DFT results

formula	symmetry	system	functional	remark	result
Ba2SrO3	Immm	Dy on Sr's site, in the growth that favours it most	r2SCAN with HSE06 band edges	further charges may be stable	formation energy with Fermi level in mid gap -1.33 eV
ScZrN2	P4/mmm	neutral vacant zirconium site, Zr-rich	r²SCAN	-	formation energy 3.95 eV
Li2SnSe3	Cc	(11-1) surface, ending in half a plane of Se over Sn, from the bulk band edges	HSE	-	ionization potential 7.16 eV
MgCuAs	P4/nmm	interstitial Cu	HSE	-	transition level above valence band (+1/0) 0.22 eV; transition level below conduction band (+1/0) 0.01 eV
gamma-GaSe	R3m	P on Se's site, site 3a at 0 0 0.48	r2SCAN+rVV10 with HSE06 band edges	-	transition level above valence band (0/-1) 0.06 eV; transition level below conduction band (0/-1) 1.78 eV
BaLaAgSe2S	Cmcm	zirconium-on-lanthanum substitution	r2SCAN+rVV10 with HSE06 band edges	further charges may be stable	unpaired electrons (charge +1) 0.00; unpaired electrons (charge 0) 1
Ba2CaWO6	I4/m	O vacancy, site 4e at 0 0 0.27	r2SCAN with HSE06 band edges	further charges may be stable	zero phonon line (hole capture at charge +1) 3.47 eV; relaxation energy (hole capture at charge +1) 0.89 eV; mean phonon energy (hole capture at charge +1) 84 meV; lower bound on the Huang Rhys factor (hole capture at charge +1) 10.7; classical barrier to nonradiative capture (hole capture at charge +1) 1.86 eV; emission peak if radiative (hole capture at charge +1) 2.58 eV
tausonite (strontium titanate)	-	antisite titanium on the strontium sublattice	r2SCAN with HSE06 band edges	further charges may be stable; The perfect crystal gains by a distortion that a defect or a carrier set off in another calculation, so it is probably unstable at 0 K, and these numbers are for the undistorted form	unpaired electrons (charge +2) 0.00; unpaired electrons (charge +1) 1
ordered Mg0.2Cd0.8S	I-4	(132) surface, terminated by MgCd4S5 over MgCd4S5, from the bulk band edges	HSE	-	ionization potential 6.73 eV
V3GeC	Cmcm	dilute As solute	r²SCAN	it replaces Ge; with a chemical potential of -0.7 eV for the replaced atom	heat of solution from its element -1.01 eV
ordered Sr0.25Ca0.75Al2	R3m	(10-11) surface, terminated by Al over Ca, 3 Al, Ca, Al and Ca and, on the other side, terminated by Sr over 3 Al	r²SCAN	-	mean surface energy 0.92 J/m²; mean tensile surface stress averaged over directions 0.8 N/m
Au2SnF8	P-1	(1-11) surface, terminated by F over F and AuF, from the bulk band edges	HSE	-	ionization potential 9.87 eV
MgAl2Se4	R-3m	silicon-on-aluminum substitution, in the growth that favours it most	r2SCAN+rVV10 with HSE06 band edges	-	formation energy with Fermi level at valence band top (charge +1) 0.24 eV; formation energy with Fermi level at valence band top (charge -1) 2.69 eV
BaSr2MgSi2O8	P-3m1	(0001) surface, terminated by a half layer of BaO2 over Si, from the bulk band edges	r²SCAN	-	electron affinity 0.15 eV
Cd3TeS2	Fdd2	hydrogen in an interstitial position, in the growth that favours it most	r2SCAN+rVV10 with HSE06 band edges	-	formation energy with Fermi level at valence band top (charge +1) 0.53 eV; formation energy with Fermi level at valence band top (charge -1) 3.45 eV
chalcopyrite CuGaSe2	I-42d	-	r2SCAN with HSE06 band edges	-	p type limit above valence band -0.33 eV; n type limit below conduction band 0.43 eV